Simulation summary

Formula; Space group; System; Theory; Result
VB₃(011̄5) surface; R3̄m; -; r2SCAN meta-GGA; work function 3.86 eV
LaCuTeSe; P21/c; (11-1) surface; r²SCAN+rVV10; surface energy 0.60 J/m²
SnIn₂CdAs₄; I4̄; -; HSE06 hybrid DFT; calculated band gap 0.26 eV
Pb₅Hg₁₁Ca₂; P3m1; -; DFT (PBEsol); "logarithmic mean energy of the phonons that couple 3.0 meV; London penetration depth without defects 73 nm; coherence length without defects 130 nm; spread of the superconducting gap over the Fermi surface 38 %; product of λ and the phonons' mean square energy 32 meV²"
hafnium trialuminide (HfAl₃); I4/mmm; -; r2SCAN meta-GGA; bulk modulus 114 GPa
Ga2Rh4O9; P-3c1; -; HSE06 hybrid DFT; energy of formation -1.21 eV per atom
Sn₂Cs₄Br₃Cl₉; P4mm; -; r2SCAN meta-GGA; "shear modulus 6 GPa; Young's modulus 16 GPa"
VRaO₃; P6₃/mmc; -; r2SCAN meta-GGA; net moment 0.20 μB per atom